Calculations on the reaction Al-O + CH3OH → Al-OCH3 + H-O of one molecule with one Al-O bond in Al2O3 with an amorphous structure (at one 1.72 Å bond picked for a low product, with the attacked Al bonded to 4 O, and the leaving O to 3 Al at angles of 127° and 148° to the bond, in the product) with r2SCAN+rVV10 (remark: a learned potential made the glass; other bonds change too; the molecule falls apart with no barrier; the attacked bond doesn't fully break) yield an Al(attacked)–O(leaving) distance of 1.78 Å, a d(Al–O) between the attacked atom and the O from the molecule of 1.85 Å, an O(molecule)–H(transferred) distance of 3.05 Å and a separation between the departing oxygen and the hydrogen being transferred of 0.97 Å.